DFT results

Within r2SCAN meta-GGA, the (102) monoclinic HfTiSe3S surface (space group Pm, monoclinic) is found to have a surface energy σ of 0.25 J/m².
Within r2SCAN meta-GGA, the (001) tetragonal Gd2Mg3Si3O12 surface (space group I41/acd, tetragonal) (remark: may be polar) is found to have a surface energy σ of 1.58 J/m².
the (100) tetragonal SrBeI4 surface (space group I41/amd, tetragonal) was studied in r2SCAN+rVV10, where its surface energy σ equals 0.17 J/m².
the (511) monoclinic Ti2BN surface (space group Cm, monoclinic) was studied in r2SCAN meta-GGA, where its surface energy σ equals 2.34 J/m².